Formula, Symmetry, Functional, Remark, E_form [eV/atom]
Ga2Ti4VTa, I4/mmm, MACE-MPA-0 (machine-learned potential), doubtful: it relaxed to a cell whose proportions differ from the given one's by over 8%, -0.26